Computed values

vacuum-separated ZrO2 (-111) slab containing 6 cation layers and constructed from the monoclinic structure (space group P21/c), 2 Zr of the outermost cation layer replaced by La, with 1 O vacancy, per 44 Å² cell, no adsorbates by r2SCAN+rVV10 (remark: not checked against measurements) -> energy to incorporate lanthanum from hexagonal La2O3 while expelling monoclinic ZrO2 -0.482 eV per La, vacuum-level offset of the doped film minus that of the undoped film (dopant-side face relative to the opposite face) -1.50 eV
gaseous SnH2(py)⁺, doublet, cation of: dihydrido(pyridine)tin by ωB97X-D3(BJ) -> Hirshfeld charge on Sn 0.56 e, partial charge (Hirshfeld) per terminal H on the central Sn -0.04 e, Hirshfeld charge on the pyridine ligand 0.51 e, Sn Hirshfeld spin population 0.76, integrated spin density per monoatomic H ligand of the central Sn (Hirshfeld partitioning) 0.09, Hirshfeld spin population on the pyridine ligand 0.06
the gas-phase dissociation IrF2Cl⁻ → IrF2⁻ + Cl by ωB97M-V//ωB97X-D3(BJ) (remark: not checked against measurements; a ground state's spin is unsure) -> ΔE of dissociation at 0 K 3.10 eV
Re–Au pair (neutral atoms, isolated), unrestricted formalism, lowest electronic state obtained by scalar-relativistic Hartree-Fock (remark: unlike r2SCAN's) -> number of excess majority-spin electrons at a distance of 0.6 Å 4, number of excess majority-spin electrons at a distance of 1.2 Å 4, number of excess majority-spin electrons at a distance of 1.5 Å 4, number of excess majority-spin electrons at a distance of 1.6 Å 6, number of excess majority-spin electrons at a distance of 1.8 Å 6
adsorbed HF on clean RuO2(110), coverage 0.85 per nm², reacted: split into F (on Ru) and H (on O), 1 F-H bond opened by vdW-DF2 -> min. d(F–Ru), adsorbate F to surface Ru 1.97 Å
amorphous InGaZnO_x (In/Ga/Zn molar ratio 3/1/1), H atom (neighbours In at 1.79 Å (which has 5 O), Ga at 1.84 Å (4 O); nearest O at 2.37 and 2.44 Å) at interstitial H (charge -1; as H on metal; nearest metals In at 1.8 Å, Ga at 1.8 Å, In at 3.1 Å, Ga at 3.1 Å and In at 3.4 Å) by r2SCAN (remark: such values missed their lab check, which had only other elements; a learned potential made the glass; usually not the lowest form at this charge) -> ²H quadrupole coupling constant C_Q 0.057 MHz, EFG asymmetry parameter η 0.44
surface reaction CH2CCH_ads → CH2CC_ads + H_ads on single-crystal Mo(111) by rev-vdW-DF2 (remark: not checked against measurements) -> reaction energy with each species adsorbed separately -0.34 eV
amorphous Ta2O5 with 4.7 OH/nm², reaction aniline → NHPh* + H* (by N-H scission), 1.27 nm² supercell by optB88-vdW//r2SCAN+rVV10 (remark: r2SCAN+rVV10 missed its lab check on barriers; one patch of a glass that a learned potential made; the slab has a lower form) -> energy barrier with respect to the adsorbed state 1.42 eV, saddle-point energy relative to the isolated reactants -0.17 eV